DFT results

With RPBE on r²SCAN geometries, we obtain for one impact of a neutral 25 eV Ar atom on self-standing graphene sheet (incident along the normal, aimed at a point 0.1 Å from the middle of the widest gap between the top atoms, on a line that passes 1.32 Å from C at the top and 1.36 Å from C at the top, slab at 0 K, at the moment of the greatest force on the projectile) (remark: not checked against measurements; one trajectory, not a mean) a potential energy change ΔE_pot from the resting slab and far-off projectile of 14.92 eV.

Calculations on an O atom (bonded to 3 Ga; to 1 In and 2 Ga without the defect; 2.54 Å from the defect) at interstitial H (charge -1; as H on metal; nearest metals Ga at 1.8 Å, In at 1.9 Å, Ga at 3.1 Å, Ga at 3.3 Å and Ga at 3.3 Å) in amorphous 1:3:2 indium-gallium-zinc oxide with LAK on r²SCAN geometries (remark: such values missed their lab check; a learned potential made the glass; usually not the lowest form at this charge; includes a lasting rearrangement of the glass) yield a ¹⁷O quadrupole coupling constant (C_Q) of 3.24 MHz.

Calculations on CH3C(C)NCCHN* dissociation to CH3C(C)NC* and HCN* on Al–Co-terminated CoAl(110) with an adlayer of 14.3 Al atoms nm⁻² (0.91 nm² cell) with RPBE//rev-vdW-DF2 (remark: an adsorbed state may be short-lived; the barrier may be too high, as the path starts above the reactants' lowest state; the surface itself rearranges; the barrier may be too low, as DFT didn't follow the whole path) yield an activation barrier relative to the adsorbed reactant of 1.68 eV.

With r²SCAN+rVV10, we obtain for the band of the bend of GeH bonded to three Si (2 modes per cell) at the reacting site before the step Cl* + H* → HCl(g) (at the two atoms of one dimer (Si-Cl and Ge-H)) on 2×1 Si(001) surface (clean except at the reaction site) (2.4 nm² cell) (remark: not checked against measurements) an IR intensity per cell with the field normal to the surface of 5.1 km/mol.

With DD-PBE0 on HSE06 geometries, we obtain for a Li dopant on a Ga site complexed with Li at an interstitial site (Li_Ga–Li_i) in wurtzite gallium mononitride (P63mc) (charge 0, spin 1/2, about Cs symmetry, nucleus: Ga with 4 N at 1.91 to 1.97 Å and 1 Li at 2.62 Å, 1.97 Å from the atom with the most spin, mean of 2 alike) a ⁶⁹Ga quadrupole coupling constant of 20.3 MHz and a N↑ − N↓ in the atom's Voronoi cell of -0.004 electrons.

With r²SCAN + one-dimensional multiphonon theory with HSE06 coupling, we obtain for a Nb dopant on an Al site (Nb_Al) in α-aluminum(III) oxide (R-3c) (net spin 1 μB at charge +1 and 2 μB at charge 0) (remark: other routes probably dominate; such values missed their lab check badly, and real capture can be far faster) a σ_n (direct multiphonon, 300 K, q = +1) of 3.3e-21 cm².

With r2SCAN, we obtain for a Be dopant on a Si site (Be_Si) in orthorhombic titanium disilicide (Cmcm) (the lowest of the inequivalent sites) a Bader charge on Be of 0.95 e, a μ(Be) of 0 Bohr magnetons, a relaxation volume ΔV_rel of -3.5 Å^3, a shortest beryllium-silicon distance of 2.22 Å and a shortest beryllium-titanium distance of 2.60 Å.

With RPBE on r²SCAN geometries, we obtain for a Cd dopant on a Mo site (Cd_Mo) in tetragonal moly disilicide (I4/mmm) (rich limits set by the pure elements or spontaneous vacancies, ignoring other compounds) (remark: not checked against measurements; may not be converged with the cell's size) a Cd impurity formation energy in the Mo-rich limit, referenced to bulk Cd of 4.86 eV and a Cd impurity formation energy in the Si-rich limit, referenced to bulk Cd of 3.48 eV.

Calculations on an Mg-for-Ga substitution at a Ga dangling bond with three N back-bonds near the interface of Si3N4 on polar GaN surfaces (0.6 Å into the GaN from interface 1, the Ga face, (0001), of GaN against Si3N4) with HSE06 (remark: one site in one model; shallow levels aren't counted; the defect moves or rebonds away from this site) yield a stable charge state at the VBM of GaN of 0.00 e and a q(E_F = E_CBM), GaN of -2 e.

With r2SCAN, we obtain for an O atom (bonded to 3 In; 2.82 Å from the defect) at interstitial H (charge -1; as H on metal; nearest metals In at 1.8 Å, In at 2.1 Å, In at 2.8 Å, In at 2.9 Å and In at 3.5 Å) in In-Ga-O in the amorphous phase (In:Ga at. ratio 3:1) (remark: such values missed their lab check; a learned potential made the glass; usually not the lowest form at this charge) a ¹⁷O quadrupole coupling constant (C_Q) of 3.14 MHz and a η_Q of 0.84.

With HSE06, we obtain for interstitial H near the interface of amorphous Al2O3 on bixbyite In2O3(001) (0.4 Å into the amorphous Al2O3 from interface 2, bonded to 1 O at charge +1, bonded to 1 In at charge -1, Fermi level at the VBM of bixbyite In2O3, against H2 molecules) (remark: one site in one model; not checked against measurements) a formation energy (q = +1) of -3.46 eV and a formation energy (q = -1) of 4.95 eV.

Calculations on the transition state in the aqueous oxidation of the Si-Ge bond of SiH(GeH3)2-GeH3 (a cluster model of SiGe) by H2SO5 (3 further explicit waters, etchant at 1 mol/L, its parts already together, one-step oxidation; at this point: Si-O forms, Ge-O forms, Si-Ge breaks, O-O breaks and 2 H transfers) with ωB97M-V/SMD//B3LYP-D4 yield a Wiberg bond order between the central Si and the leaving Ge of 0.77, a central Si atomic charge (IAO) of 0.45 e, an IAO charge q(Ge) of the leaving atom of 0.21 e and a Wiberg bond index (WBI) for the incipient Si–O bond of 0.39.

Calculations on an ordered monolayer of the alkyne C14H26 (R-C≡CH → RCC* + ½ H2, R = dodecyl) on clean gold (111) surface (4.58 molecules per nm², 1 per cell) with rev-vdW-DF2 (remark: without the herringbone reconstruction) yield a no. of gauche bonds in tails of 0 per cell, an average number of bonds to the surface of 3 per molecule and an average adsorbate–substrate bond length d(C–Au) of 2.28 Å.

Calculations on interstitial O next to a vacancy of Al in Al5W (P6322) (vacancy on the 6g Al site) with RPBE (remark: not checked against measurements) yield a formation energy above that of the most favorable O site, at the Al-rich extreme where the formation energy of a native defect falls to zero of 1.29 eV, a formation energy above that of the most favorable O site, at the W-rich extreme where the formation energy of a native defect falls to zero of 0.81 eV and a ΔE_f relative to the most stable O site (midpoint chemical potentials) of 1.05 eV.

Calculations on an Al atom (bonded to 2 C and Cl, and to O of the surface) of intact adsorbed AlMe2Cl on clean α-quartz SiO2(0001), reconstructed with Si–O–Si bridges (coverage 0.70 per nm²) with r²SCAN ΔSCF on r²SCAN+rVV10 geometries (remark: its lab check passed, but had no case like this; its calibration, in a metal, may not carry over) yield an Al 2p3/2 binding energy (referenced to the vacuum level of the adsorbate-free surface, calibrated to one measured line) of 79.03 eV.

With rev-vdW-DF2, we obtain for a pair of In2Te3 monolayers isostructural with α-In2Se3 and stacked as AbBcA (lower, fourfold side down) and BaCcB (upper, fourfold side up) (sites lettered from the bottom, anions in capitals) (remark: not checked against measurements; a layer's own planes slip at some shifts, so it may keep its form only by symmetry; sensitive to the choice of valence shells) an interlayer distance between facing atomic planes of 2.990 Å.